Compound & Symmetry & Case & Theory & Remark & Result \\
\hline
Cu4AuPd5 & Amm2 & - & DFT-r2SCAN & - & average volume per atom 13.8 Å³ per atom \\
Cd7Se3Te4 & P1 & antimony-for-tellurium substitution (Sb_Te) (site 2 of 4), 1 of 8 replaced & DFT-HSE06 & doubtful: it includes the strain energy of another functional's geometry & substitution energy 1.95 eV \\
Pt3NiS4 & Fmmm & - & DFT-r2SCAN & - & energy of mixing ΔE_mix (reference states: PtS and NiS, both in space group P42/mmc) 9.496 meV atom⁻¹ \\
(100)-oriented CuYbAs2 surface & P4/nmm & slab thickness = 3.9 Å & r2SCAN+SOC & - & electronic density of states near the Fermi level (within about 0.2 eV) 2.758 states/eV per atom \\
Ga6As5Sb & P3m1 & neutral oxygen interstitial (O_i), supercell size: 36 atoms, reference: pure elements & DFT-r2SCAN & - & formation energy E_f -1.28 eV \\
Mo3TaS7Se & P3m1 & - & r2SCAN+D3(BJ)+SOC & - & electronic density of states near the Fermi level (within about 0.4 eV) 0.180 states/eV per atom \\
AuPdZr2 & P4/mmm & neutral gold vacancy (V_Au), 32-atom supercell & DFT-PBEsol & - & electronic density of states near the Fermi level (within about 0.4 eV) 1.001 states/eV per atom \\
Sc3PdNi2 & P4/mmm & (101) surface, 12.0 Å film & DFT-r2SCAN & - & electron work function 3.49 eV \\